DFT results

crystal  symmetry  measured  functional  result
AlB2-type tantalum diboride  #191  density = 12.54 g/cm³, cohesive energy = 7.37 eV per atom (hexagonal, atomization energy from thermochemical data at 298 K)  r²SCAN  theoretical density 12.30 g/cm3; decomposition energy (negative if stable) 65 meV per atom; E<sub>coh</sub> per atom 7.46 eV/atom; total DOS at the Fermi energy 0.31 per eV per atom
Nb<sub>5</sub>N<sub>2</sub>  #2  -  r²SCAN  theoretical density 8.24 g/cm3; decomposition energy (negative if stable) 14 meV per atom; E<sub>coh</sub> per atom 6.85 eV/atom; total DOS at the Fermi energy 0.48 per eV per atom
Sn<sub>3</sub>Cu<sub>2</sub>SiN<sub>4</sub>  #4  -  r2SCAN+rVV10  theoretical density 5.20 g/cm3; decomposition energy (negative if stable) 124 meV per atom; E<sub>coh</sub> per atom 4.47 eV/atom; total DOS at the Fermi energy 0.18 per eV per atom
VCd<sub>2</sub>SbO<sub>6</sub>  #14  -  r2SCAN+U  theoretical density 7.14 g/cm3; decomposition energy (negative if stable) 9 meV per atom